Computed values

| Crystal | Space group | Method | Nearest-neighbour Ba–Rh distance [angstrom] | Nearest-neighbour Ba–Au distance [angstrom] |
|---|---|---|---|---|
| intermetallic Ba8RhAu3 | No. 21 | r²SCAN | 3.05 | 3.26 |